Crystal, Functional, Remark, Result
I4/mmm TiH2(101) on Pna21 MgSiN2(010), r2SCAN+rVV10, this method failed a lab check: work of separation, ideal work of separation (W_sep) 1.67 J/m²
"CdCN₂ (01-12) covered by tetragonal ZrO₂ (001), lattice match 2", r2SCAN+rVV10, -, ideal work of separation (W_sep) 0.970 J/m²; shortest film–substrate distance 2.19 angstrom; interface dipole potential step ΔV 1.09 eV
PbS (100) covered by KNdS₂ (10-14), r2SCAN+rVV10, -, ideal work of separation (W_sep) 0.881 J/m²; shortest film–substrate distance 2.87 angstrom; interface dipole potential step ΔV -0.674 eV
SrTiO₃ (100) covered by NaBr (100), r2SCAN+rVV10, -, ideal work of separation (W_sep) 0.650 J/m²; shortest film–substrate distance 2.47 angstrom; interface dipole potential step ΔV 0.839 eV
"RbTmO₂ (10-11) covered by CaO (100), lattice match 2", r2SCAN+rVV10, -, ideal work of separation (W_sep) 0.377 J/m²; shortest film–substrate distance 2.48 angstrom; interface dipole potential step ΔV 2.44 eV
Tm (10-11) covered by Ti₅Si₄ (001), r2SCAN+rVV10, -, ideal work of separation (W_sep) 3.09 J/m²; shortest film–substrate distance 2.75 angstrom; ΔΦ (Ti₅Si₄ relative to Tm) 1.09 eV
ZnO (11-20) covered by SrN₂O₆ (100), r2SCAN+rVV10, -, ideal work of separation (W_sep) 0.524 J/m²; shortest film–substrate distance 2.18 angstrom; interface dipole potential step ΔV 0.411 eV
CuGaS₂ (110) covered by LiO (11-20), r2SCAN+rVV10, -, ideal work of separation (W_sep) 0.718 J/m²; shortest film–substrate distance 1.97 angstrom; interface dipole potential step ΔV -1.56 eV
P-3m1 Nd2O3(0001) on I4/mmm BaO2(110), r2SCAN+rVV10, -, ideal work of separation (W_sep) 0.722 J/m²; shortest film–substrate distance 2.45 angstrom; interface dipole potential step ΔV 2.04 eV
NiSb₂ (010) covered by TaS₂ (0001), r2SCAN+rVV10, -, ideal work of separation (W_sep) 0.550 J/m²; shortest film–substrate distance 2.62 angstrom; ΔΦ (TaS₂ relative to NiSb₂) 1.48 eV
Al (111) on MgO (110), r2SCAN+rVV10, this method failed a lab check: a work of adhesion's change between two substrates, "separation work 2.00 J/m²; min(W_sep, 2γ_metal) 2.00 J/m²; contact angle 19.4 °"
CdCl₂ (0001) covered by Na (111), r2SCAN+rVV10, this method failed a lab check: work of separation, ideal work of separation (W_sep) 0.277 J/m²
AlN (10-10) covered by Li (110), r2SCAN+rVV10, this method failed a lab check: work of separation, ideal work of separation (W_sep) 1.57 J/m²
"NaCl (110) covered by YSi (010), lattice match 3", r2SCAN+rVV10, this method failed a lab check: work of separation, ideal work of separation (W_sep) 0.580 J/m²
BeS (110) covered by Sn (101), r2SCAN+rVV10, this method failed a lab check: work of separation, ideal work of separation (W_sep) 0.365 J/m²
C2/c LaNbO4(010) on F-43m SiGe(110), r2SCAN+rVV10, -, ideal work of separation (W_sep) 0.805 J/m²; shortest film–substrate distance 1.74 angstrom; interface dipole potential step ΔV -1.65 eV
P-6m2 GaSe(0001) on Pa-3 MgSe2(100), r2SCAN+rVV10, -, ideal work of separation (W_sep) 0.222 J/m²; shortest film–substrate distance 3.34 angstrom; interface dipole potential step ΔV -0.117 eV
"Fm-3m Au(100) on F-43m CdSe(100), fit 3", r2SCAN+rVV10, this method failed a lab check: work of separation, ideal work of separation (W_sep) 1.22 J/m²
Fd-3m ScNi2(111) on R-3c Ga2O3(0001), r2SCAN+rVV10, this method failed a lab check: work of separation, ideal work of separation (W_sep) 4.08 J/m²
Cu₂CdSiS₄ (010) covered by SnSe (100) [Pnma], r2SCAN+rVV10, -, ideal work of separation (W_sep) 0.325 J/m²; shortest film–substrate distance 2.49 angstrom; interface dipole potential step ΔV -0.341 eV
C2/c BiO2(100) on R-3c InF3(01-12), r2SCAN+rVV10, -, ideal work of separation (W_sep) 0.251 J/m²; shortest film–substrate distance 2.63 angstrom; interface dipole potential step ΔV -0.423 eV
Lu₂WO₆ (001) covered by CaF₂ (110), r2SCAN+rVV10, -, ideal work of separation (W_sep) 1.90 J/m²; shortest film–substrate distance 2.14 angstrom; interface dipole potential step ΔV -1.43 eV
Bi₄Te₃ (10-14) covered by Bi₂Te₃ (0001), r2SCAN+rVV10, -, ideal work of separation (W_sep) 0.277 J/m²; shortest film–substrate distance 3.43 angstrom; interface dipole potential step ΔV 0.245 eV
cubic GeTe (100) covered by AlSb (110), r2SCAN+rVV10, -, ideal work of separation (W_sep) 0.662 J/m²; shortest film–substrate distance 2.69 angstrom; interface dipole potential step ΔV 0.328 eV